Simulation summary

Ca2LaAgF8 (I4/mmm, no. 139) by PBE0 → net magnetic moment μ 0.0 Bohr magnetons per atom
ordered Sc0.25Ga0.75N (Cm, no. 8) by r²SCAN+rVV10 → net magnetic moment μ 0.0 Bohr magnetons per atom